Simulation summary

Calculations on ordered Sr2Zn0.5Mg0.5 (space group P4/mmm) with MACE-MPA-0 (machine-learned potential) yield a volume of 40.1 Å³ per atom.

Calculations on zinc-blende MgSe (space group F-43m) (+2.4% biaxial strain in the (111) plane) with DFT-PBEsol yield a volume of 26.9 Å³ per atom.

With DFT-r2SCAN, we obtain for InAl2N3 (space group P3m1) (-2% uniaxial strain along [0001]) (remark: without LO-TO splitting) a highest zone-center phonon frequency of 825 cm⁻¹.

Calculations on ZrMoIr6 (space group P4/mmm) with PET-MAD-S 1.6 (machine-learned potential) yield a shear modulus (Hill average) of 191.2 GPa, a Young's modulus (Hill average) of 459.5 GPa, an elastic constant C11 of 513.6 GPa, an elastic constant C12 of 91.13 GPa, an elastic constant C13 of 157.7 GPa and an elastic constant C33 of 468.7 GPa.

Calculations on Mg4CoPt3Sb4 (space group P-43m) with HISS yield a calculated band gap of 0.00 eV.

Calculations on β-MoB (space group Cmcm) (+0.8% biaxial strain in the (001) plane) with DFT-PBEsol yield a density of states within about 0.2 eV of the Fermi level of 0.465 states/eV per atom, a mean Fermi velocity of 5.770 10⁵ m/s, an energy relative to the unstrained cell of 2.516 meV/atom and a mean in-plane stress, positive in tension of 4.831 GPa.

Calculations on InAl3P2SbAs (space group Amm2) (at 3 GPa) with DFT-HSE06 yield a calculated smallest direct gap of 0.773 eV.

With PET-OMat-S (machine-learned potential), we obtain for LuSi2NbO8 (space group I-4m2) an elastic constant C44 of 93.65 GPa, a Poisson's ratio (Hill average) of 0.294, a longitudinal speed of sound in a polycrystal of 7.600 km/s, a transverse speed of sound in a polycrystal of 4.102 km/s and an elastic Debye temperature of 610.9 K.

With PET-MAD-S 1.6 (machine-learned potential), we obtain for Ga7P3As3Sb (space group R3m) a shear modulus (Hill average) of 41.74 GPa, a Young's modulus (Hill average) of 103.5 GPa, an elastic constant C11 of 127.5 GPa, an elastic constant C12 of 38.58 GPa, an elastic constant C13 of 30.76 GPa and an elastic constant C33 of 141.3 GPa.

Calculations on Li2CdSnBr6 (space group R3) with DFT-r2SCAN yield a volume of 27.7 Å³ per atom.

Calculations on KCu2BiCl6 (space group R-3) with DFT-PBEsol (remark: doubtful) yield a hole mass (harmonic mean over directions) of 2.480 m_e.

With AM05, we obtain for PdNiGe (space group P4/nmm) a density of states within about 0.2 eV of the Fermi level of 0.158 states/eV per atom.

With DFT-PBEsol, we obtain for Ga3SbN3As (space group P3m1) a formation energy of -0.10 eV per atom.

With optB88-vdW, we obtain for CrSeTe (space group P3m1) a density of states within about 0.2 eV of the Fermi level of 0.548 states/eV per atom, a mean Fermi velocity of 4.180 10⁵ m/s, a spin polarisation near the Fermi level of 54.50 % and a largest spin moment on one atom of 2.620 μB.

Calculations on Mg2AsN3 (space group Cmc21) (on the lattice of Mg2SbN3) with evGW@r²SCAN yield a calculated band gap of 3.97 eV.

With optPBE-vdW, we obtain for AgHg2GaTe4 (space group I-42m) a formation energy of -0.16 eV per atom.

With PET-MAD-S 1.6 (machine-learned potential), we obtain for TiAgCu4 (space group F-43m) a shear modulus (Hill average) of 64.59 GPa, a Young's modulus (Hill average) of 166.7 GPa, an elastic constant C11 of 196.3 GPa, an elastic constant C12 of 100.6 GPa, an elastic constant C44 of 78.93 GPa and a Poisson's ratio (Hill average) of 0.290.

Calculations on K3LaTb2S6 (space group C2/m) with DFT-PBEsol yield a longitudinal speed of sound in a polycrystal of 4.411 km/s, a transverse speed of sound in a polycrystal of 2.561 km/s and an elastic Debye temperature of 284.7 K.

Calculations on Cd3Zn3SeTe5 (space group P3m1) with MGGAC yield a hole mass (harmonic mean over directions) of 0.418 m_e.

Calculations on ordered Zn0.5Hg0.5Te (space group P3m1) (+3% biaxial strain in the (11-20) plane) with DFT-HSE06 yield a calculated smallest direct gap of 0.388 eV, an energy relative to the unstrained cell of 13.54 meV/atom and a mean in-plane stress, positive in tension of 2.373 GPa.

With DFT (LDA), we obtain for ordered Zn0.25Cd0.75As2 (space group P-3m1) a calculated band gap of 0.00 eV.

With MS2, we obtain for Ga2AlPAs2 (space group I-4m2) (at 2 GPa) a calculated smallest direct gap of 1.857 eV.

With DFT-HSE06, we obtain for Pt5Ga (space group C2/m) a density of states within about 0.2 eV of the Fermi level of 0.624 states/eV per atom.

Calculations on HfZrRu2Sb2 (space group P-4m2) with DFT-PBEsol yield a formation energy of -0.54 eV per atom.